{"compound": "cobalt rhodium antimonide CoRh3Sb4", "space_group": "Pm", "method": "r2SCAN meta-GGA", "ρλ along the worst axis [×10⁻¹⁶ Ω m²]": 30.5}
{"compound": "intermetallic ZrCoCuIn", "space_group": "F-43m", "method": "r2SCAN meta-GGA", "bulk elastic modulus [GPa]": 130}
{"compound": "V2Pd6Zn", "space_group": "Fmmm", "method": "r2SCAN meta-GGA", "orbital-resolved DOS at EF for V 3d (eV⁻¹ per V atom)": 1.46, "orbital-resolved DOS at EF for Pd 4d (eV⁻¹ per Pd atom)": 0.33, "orbital-resolved DOS at EF for Zn 3d (eV⁻¹ per Zn atom)": 0.014}
{"compound": "platinum tin oxide PtSnO4", "space_group": "P2/m", "method": "HSE06 hybrid DFT", "computed band-gap energy [eV]": 1.54}
{"compound": "Ba3InGe", "space_group": "C2/m", "method": "r2SCAN meta-GGA", "occupation n_4s per Ge atom": 1.7, "centre of gravity of the occupied Ge 4s states with respect to the top of the valence band [eV]": -7.51, "occupation n_4p per Ge atom": 3.9, "centre of gravity of the occupied Ge 4p states with respect to the top of the valence band [eV]": -1.36}
{"compound": "YMgAu4Ga2", "space_group": "R-3m", "method": "r2SCAN meta-GGA", "free-carrier plasma frequency [eV]": 5.94, "Fermi-surface rms average of vF [×10⁵ m/s]": 8.57, "bulk resistivity × electron mean free path [×10⁻¹⁶ Ω m²]": 12.6, "lowest Drude plasma frequency [eV]": 4.84, "plasma frequency along the direction where it is highest [eV]": 6.42, "ρλ product along the best axis [×10⁻¹⁶ Ω m²]": 11.2}
{"compound": "calcium silver germanide CaAg6Ge2", "space_group": "P4/mmm", "method": "r2SCAN meta-GGA", "average QTAIM atomic volume of Ca [Å³]": 14.6, "average QTAIM atomic volume of Ag [Å³]": 18.8, "average QTAIM atomic volume of Ge [Å³]": 22.1}
{"compound": "chloromagnesite (MgCl2)", "method": "r2SCAN+rVV10", "effective mass of holes in the a–b plane [m_0]": 5.6, "c-axis hole mass mh,c [m_0]": 0.67}
{"compound": "Sr2H3Cl", "space_group": "P-3m1", "method": "r2SCAN meta-GGA", "electron effective mass m* [m_0]": 0.57}
{"compound": "CaZrSb2", "space_group": "R3m", "method": "r2SCAN+rVV10", "ΔEf [eV per atom]": -0.93}
{"compound": "nickel telluride Ni2Te3", "space_group": "R-3m", "method": "r2SCAN+rVV10", "free-carrier plasma frequency [eV]": 4.00, "Fermi-surface rms average of vF [×10⁵ m/s]": 5.17, "bulk resistivity × electron mean free path [×10⁻¹⁶ Ω m²]": 17.0, "lowest Drude plasma frequency [eV]": 2.87, "plasma frequency along the direction where it is highest [eV]": 4.46, "ρλ product along the best axis [×10⁻¹⁶ Ω m²]": 14.0}
{"compound": "intermetallic Mg6NiIn3", "space_group": "Pnnm", "method": "r2SCAN meta-GGA", "ρλ along the worst axis [×10⁻¹⁶ Ω m²]": 21.6}
{"compound": "BaCu3Mn4O12", "space_group": "Im-3", "method": "HSE06 hybrid DFT", "computed Eg^dir [eV]": 0.63}
{"compound": "intermetallic Ca3GaBi3", "space_group": "Pnma", "method": "r2SCAN+rVV10", "closest Ga–Bi contact distance [Å]": 2.80, "closest Ca–Bi contact distance [Å]": 3.19}
{"compound": "intermetallic Ba4Cu3Au", "space_group": "Pmm2", "method": "r2SCAN meta-GGA", "orbital-resolved DOS at EF for Ba 5d (eV⁻¹ per Ba atom)": 0.93, "orbital-resolved DOS at EF for Cu 3d (eV⁻¹ per Cu atom)": 0.055, "orbital-resolved DOS at EF for Au 5d (eV⁻¹ per Au atom)": 0.047}
{"compound": "nickel boride Ni2B", "space_group": "Fm-3m", "method": "r2SCAN meta-GGA", "Im ε_inter at ħω = 3 eV": 13, "Im ε_inter at ħω = 5 eV": 10}
{"compound": "Ag2Mn3V3O12", "space_group": "C2/c", "method": "r2SCAN+U shifted to the HSE06 gap", "refractive index (589 nm, 25° from c)": 2.26, "n (E ∥ b, λ = 589 nm)": 2.34, "n (λ = 589 nm, E at 47° to a)": 2.90}
{"compound": "rhodium palladium tin boride Rh4Pd2Sn2B", "space_group": "I4/mmm", "method": "r2SCAN meta-GGA", "closest Rh–B contact distance [Å]": 2.05, "closest Pd–B contact distance [Å]": 2.08, "closest Rh–Sn contact distance [Å]": 2.85}
{"compound": "intermetallic ScFeGa3", "space_group": "Pm-3m", "method": "r2SCAN meta-GGA", "closest Fe–Ga contact distance [Å]": 2.57, "shortest Ga–Ga distance [Å]": 2.65, "closest Sc–Ga contact distance [Å]": 2.81}
{"compound": "strontium rhodium iridium oxide Sr2RhIrO8", "space_group": "P-1", "method": "r2SCAN meta-GGA", "closest Ir–O contact distance [Å]": 1.79, "closest Rh–O contact distance [Å]": 1.87, "closest Sr–O contact distance [Å]": 2.47}
{"compound": "intermetallic UScPt6", "space_group": "P4/mmm", "method": "r2SCAN meta-GGA", "density of states at the Fermi energy [per eV per atom]": 0.43}
{"compound": "lutetium chromium oxide LuCrO2", "space_group": "P2/c", "method": "r2SCAN+U", "EFG Vzz (Lu) [×10²¹ V/m²]": 20.9, "asymmetry parameter η of the Lu EFG tensor": 0.00, "magnitude of the Lu quadrupole coupling constant [MHz]": 1765, "highest-frequency Lu NQR line [MHz]": 378, "EFG Vzz (Cr) [×10²¹ V/m²]": -10.8, "asymmetry parameter η of the Cr EFG tensor": 0.02}
{"compound": "TaPt6Zn", "space_group": "P4/mmm", "method": "r2SCAN meta-GGA", "free-carrier plasma frequency [eV]": 3.43, "Fermi-surface rms average of vF [×10⁵ m/s]": 3.75, "bulk resistivity × electron mean free path [×10⁻¹⁶ Ω m²]": 17.8, "lowest Drude plasma frequency [eV]": 3.32, "plasma frequency along the direction where it is highest [eV]": 3.48, "ρλ product along the best axis [×10⁻¹⁶ Ω m²]": 17.4}
{"compound": "LaSc3Al8", "space_group": "P3m1", "method": "r2SCAN meta-GGA", "volume-specific absorption cross-section σ_abs/V of a small sphere in H₂O (400–700 nm) [μm²/μm³]": 12, "volume-specific absorption cross-section σ_abs/V of a small sphere in H₂O (700–1350 nm) [μm²/μm³]": 4.5}